Simulation summary

formula	space group	system	observed	theory	remark	result
lithium rhenium chloride Li2ReCl6	#148	-	-	DFT-LDA	doubtful	mean electron mass 1.97 electron masses
sodium lithium aluminum oxide NaLi3Al4O8	#5	-	-	GGA-PBEsol	-	static permittivity 6.4
Bi2Sb2Se3Te3	#8	freestanding sheet, number of layers: 1	-	PBE+D3(BJ)	doubtful	ionization potential 5.53 eV
ordered Hg0.5Zn0.5S	#160	(11-20) facet, film thickness 7.9 Å	-	GGA-PBEsol	-	ionization potential 5.89 eV
Mg2ZnPd intermetallic	#225	-	-	GGA-PBE	-	energy of formation -0.42 eV per atom
half-Heusler MnPtSb	-	-	ordered moment 4.02 μB (half-Heusler, for Mn, spin moment only, XMCD sum rules)	GGA-PBE	-	density of states within about 0.4 eV of the Fermi level 0.313 states/eV per atom; spin polarisation near the Fermi level 65.80 %; largest spin moment on one atom 3.866 μB
hexagonal close-packed Pb	-	(0001) facet, film thickness 14.6 Å	-	DFT-LDA	-	density of states within about 0.2 eV of the Fermi level 0.632 states/eV per atom
GeSi2C2Sn	#119	Ga at the Ge position, 1 of 5 replaced	-	GGA-PBEsol	-	substitution energy 0.17 eV
Ni2GaAl2 intermetallic	#156	-	-	GGA-PBEsol	-	volume 13.4 Å³ per atom
iron oxide Fe2O3	#167	(10-11) facet, film thickness 5.8 Å	-	GGA-PBEsol	-	net moment 0.80 μB per atom
magnesium cadmium zinc oxide MgCdZnO3	#156	(11-20) facet, film thickness 6.2 Å	-	GGA-PBEsol	-	mean distance to the nearest neighbour 1.966 Å; distance between the film's outermost nuclei 5.055 Å; shortest distance between two atoms 1.891 Å
sodium beryllium oxide Na2Be2O3	#14	-	-	HSE06@PBE	-	theoretical smallest direct gap 6.230 eV
ordered AlP0.5Sb0.5	#160	(11-20) facet, film thickness 4.1 Å	-	PBE+D3	-	ionization potential 5.53 eV
BaZrAl4Si3Ge	#6	-	-	MACE-MPA-0 (machine-learned potential)	-	bulk modulus 70 GPa
wurtzite AlP	#186	S at the P position, 1 of 18 replaced	-	PBE+D3(BJ)	doubtful: it includes the strain energy of another functional's geometry	substitution energy 0.41 eV
B1 RbCl	-	(001) facet, film thickness 13.1 Å	bulk RbCl (Fm-3m): band gap 8.3 eV	PBE0@PBE	-	theoretical band gap 6.81 eV